Q: What does r2SCAN ΔSCF give for C replacing O in beta-Ga$_{2}$O$_{3}$ (charge +4, on the O site with 3 Ga at 1.84 to 1.94 Å, atom: C with 3 O at 1.28 to 1.30 Å, part of the defect) (remark: such values missed their lab check)?
A: The C 1s initial-state CLS vs. C_i (q = +4) is -0.34 eV.

Q: What does r2SCAN ΔSCF on r2SCAN+rVV10 geometries give for a C atom (bonded to 3 H and Al; one of 2 alike) of intact adsorbed AlMe2(OiPr) on pristine TiN (100) facet (adsorbate coverage of 0.86 per nm²) (remark: not checked against measurements)?
A: The initial-state part of the C 1s shift (relative to C bonded to 3 H and Al in gaseous AlMe2(OiPr), after adding the adsorbate-free surface's work function) is -0.22 eV.

Task: estimate the r2SCAN ΔSCF on r2SCAN+rVV10 geometries result for a C atom (bonded to 3 H and Si; one of 2 alike) of intact adsorbed SiMe2(NMe2)2 on bare Ru(0001) (coverage 0.99 per nm²) (remark: not checked against measurements).
Answer: initial-state part of the C 1s shift (relative to C bonded to 3 H and Si in gaseous SiMe2(NMe2)2, after adding the adsorbate-free surface's work function) 2.28 eV

Task: estimate the r2SCAN ΔSCF on r2SCAN+rVV10 geometries result for a C atom (bonded to 2 H and 2 C) of intact adsorbed EtCOOH on pristine Ir(111) (adsorbate coverage of 0.98 per nm²) (remark: not checked against measurements).
Answer: initial-state part of the C 1s shift (relative to C bonded to 2 H and 2 C in gaseous EtCOOH, after adding the adsorbate-free surface's work function) 1.35 eV